DFT results

HSE06 + transition-state theory with a kT/h prefactor gives a Si dangling bond (backed by two O and one Si) near the interface of SiO2 on Si(110) (1.4 Å into the amorphous SiO2 from interface 1, total charge -1, reaction: Si-H + H in a bond of the channel → bare Si + H2) (remark: one path at one site in one model; the bonds that change differ from those named; the products have a lower arrangement; this method missed its lab check) a log10 of the zero-point-corrected reverse rate per second (at 125 °C) of 6.9 and a log10 of the zero-point-corrected reverse rate per second (at 400 °C) of 9.6.
harmonic transition-state theory on rev-vdW-DF2 predicts that MoO(acac)(ads) → MoO(ads) + acac(ads) on Mo(321) (acac: acetylacetonate) (remark: this method missed its lab check on barriers; the barrier may be far too high, as the path may not begin at the reactant's lowest pose; no saddle, as the path falls straight to the products) has a log10 of the forward rate constant in s⁻¹ (200 °C) of -1.3, a log10 of the forward rate constant in s⁻¹ (300 °C) of 1.2, a log10 of the forward rate constant in s⁻¹ (400 °C) of 2.9 and a log10 of the backward rate constant in s⁻¹ (300 °C, per site at unit coverages) of 2.8.
r²SCAN-D4//ωB97X-D3(BJ) gives gaseous TeF5 (name: tellurium pentafluoride) (remark: this method's mean absolute error is over its lab check's limit) an adiabatic electron affinity of 5.02 eV.
scalar-relativistic r²SCAN predicts that an isolated system of one neutral neon atom and one neutral rhenium atom (lowest state found, φ defined by V(r) = (Z_1Z_2e²/4πε_0r)φ(r)) (remark: not checked against measurements; lacks spin-orbit coupling, which matters here) has a screening function (0.9 Å apart) of 0.0104, a screening function (1 Å apart) of 0.00742, a screening function (1.1 Å apart) of 0.00529, a screening function (1.2 Å apart) of 0.00377, a screening function (1.3 Å apart) of 0.00262 and a screening function (1.4 Å apart) of 0.00184.
RPBE//rev-vdW-DF2 gives the AlH$_3$/Ru(0001) adsorption system (remark: the same calculation in rev-vdW-DF2 missed its lab check) an adsorption energy (negative if bound) of -3.09 eV and a formation energy (against Al(s) and H2(g)) of -1.79 eV.
optB88-vdW//PBE0-D3(BJ) gives the gas-phase reaction Al(iPr-amd)(CH3)2 → Al(CH3CH(CH3)NC(CH3)NCHCH3)(CH3)2 + CH3 (iPr-amd: N,N'-diisopropylacetamidinate) (remark: not checked against measurements) a reaction enthalpy at 298 K of 295.7 kJ/mol.
r²SCAN+rVV10//rev-vdW-DF2 predicts that the reaction MoO2(HBr)(NH)* → MoO2(NH)* + HBr* on Mo/N-terminated β-Mo2N(001) (remark: the same calculation in rev-vdW-DF2 missed its lab check; only an estimate, as no saddle converged) has an activation barrier from the adsorbed reactant of 0.58 eV.
HSE06-D3(BJ)//r²SCAN+rVV10 with a ωB97M-V cluster correction predicts that the etch step (*Si)SiHCl2 + H2O(g) → *SiH + SiHCl2(OH)(g) (H2O breaking the last Si-Si back bond) on Si(111) surface with each topmost Si atom bonded to one H atom (simulation cell of 1.15 nm²) (remark: r2SCAN+rVV10 missed its lab check on barriers) has an activation barrier (from the adsorbed state) of 1.59 eV, a transition-state energy (relative to the separated reactants) of 1.41 eV, a reverse barrier (from the adsorbed products) of 2.34 eV and an overall barrier (largest rise from any state to a later one, desorption included) of 1.59 eV.
PBE0-D3(BJ)//ωB97X-D3(BJ) predicts that the dissociative attachment process e + GeCl$_2$Br → Br⁻ + GeCl$_2$ in the gas phase (remark: not checked against measurements) has a thermochemical threshold energy at 0 K of -1.75 eV.
DFT (PBEsol) gives the platinum–vacancy pair moving on the aluminum sublattice in alpha-Al (path: the lowest for long-range travel) (remark: this method missed its lab check) a migration volume (positive if pressure raises the barrier) of 8.6 Å³, a slope of the migration barrier with tensile biaxial strain in the (111) plane (minimum over orientations) of -60 meV/%, a slope of the migration barrier with tensile biaxial strain in the (111) plane (maximum over orientations) of -38 meV/%, a slope of the migration barrier with tensile strain under uniaxial stress along [100] (minimum over orientations) of -34 meV/% and a slope of the migration barrier with tensile strain under uniaxial stress along [100] (maximum over orientations) of -3 meV/%.
PBE0-D3(BJ) gives the gas-phase reaction SiMe4 → SiMe3 + Me a Si-C distance to the leaving ligand in the reactant of 1.876 Å, a total Wiberg-Mayer bond order to the leaving ligand of 0.89, a relaxed force constant of the bond that breaks of 283 N/m, a Bader charge on the leaving ligand in the reactant of -0.71 e and an electronic dissociation energy to unrelaxed fragments of 425 kJ/mol.
HSE06 on r²SCAN+rVV10 geometries gives the tetragonal P42/nmc phase of Hf$_{0.5}$Zr$_{0.5}$O$_2$ with La (6.25% of cation sites) and Al (6.25% of cation sites), charge-balanced by vacancies on 3.12% of the O sublattice (cell and ions relaxed to zero stress, single Hf$_{14}$Zr$_{14}$La$_2$Al$_2$O$_{62}$ SQS cell) (remark: the same calculation in r2SCAN+rVV10 missed its lab check; the polar phase is strongly distorted; the tetragonal cell is distorted, and is tetragonal only on average) an energy relative to the polar Pca21 phase of -32.3 meV per formula unit.
PBE0-D3(BJ)//ωB97X-D3(BJ) predicts that the RuOF$_2$⁺ + F + 2e⁻ channel in electron ionization of gaseous RuOF$_3$ (remark: not checked against measurements; a ground state's spin is unsure) has a thermochemical threshold energy at 0 K of 13.57 eV.
ωB97M-V//r²SCAN+rVV10 predicts that the reaction Sc(PMe3)* + PMe3(g) → Sc(PMe3)2* at a top Sc atom (originally bonded to 5 F) on fivefold site of ScF$_3$(100) (surface area of 1.62 nm² per cell) (remark: not checked against measurements; a state may be metastable; includes a rearrangement of the surface) has a reaction energy of the ligand's uptake of 0.77 eV.
B2GP-PLYP-D3(BJ)//ωB97X-D3(BJ) predicts that gaseous MoO2(NMe2) (name: (dimethylamido)dioxomolybdenum) (remark: not checked against measurements) has a vertical ionization energy of 7.96 eV, an adiabatic ionization energy of 7.66 eV, a vertical electron affinity of 1.22 eV, an adiabatic electron affinity of 1.43 eV and an anion vertical detachment energy of 1.42 eV.
LAK on r²SCAN geometries gives an In atom (neighbours O at 2.11, 2.12, 2.14, 2.17 and 2.18 Å; nearest metal Zn at 3.02 Å; 3.35 Å from the defect) at interstitial H (charge 0; as H on metal; nearest metals Zn at 1.7 Å, Zn at 2.3 Å, Zn at 2.9 Å, Ga at 3.1 Å and In at 3.4 Å) in low-density amorphous structure of InGaZnO$_4$ at 5.24 grams per cubic centimetre (remark: a learned potential made the glass; this form is never the stable one in HSE06) a net s spin on the atom (in its PAW sphere) of -0.001 electrons, a net p spin on the atom (in its PAW sphere) of -0.002 electrons and a net d spin on the atom (in its PAW sphere) of 0.000 electrons.